{"compound": "fcc Al symmetric tilt Σ5 (310)/[001] GB with Cu solute", "system": "replacing the least crowded aluminum atom, one solute atom for every 1.01 nm²", "method": "r²SCAN", "remark": "this method missed its lab check; the solute relaxes over 1 Å off that site", "impurity segregation energy with respect to the substitutional position in bulk Al (negative = attractive) [eV]": 0.28}